Computed values

* α-cristobalite SiO2(101) with 4.9 single silanols per nm², band of the bend of OH bonded to Hf and Si (mixed with the Si-O stretch of O bonded to Hf and Si; 2 modes per cell) at the reacting site after the step O-HfCl3* + MeNH2 → O-HfCl2(NHMe)* + HCl (earlier: HfCl4 binds at O-H and loses Cl as HCl), 1.6 nm² cell: rev-vdW-DF2 (remark: not checked against measurements; the product may have lower forms) infrared intensity I⊥ (per cell, field perpendicular to the surface plane) 370 km/mol
* otherwise H-terminated Si(110), band of the bend of SiH bonded to three Si (4 modes per cell) beside the reacting site before the step SiH3CH3(g) → SiH3* + CH3* (at two bonded surface atoms (bare Si and bare Si)), in-plane cell area of 1.3 nm²: rev-vdW-DF2 (remark: not checked against measurements) infrared intensity I⊥ (per cell, field perpendicular to the surface plane) 1.9 km/mol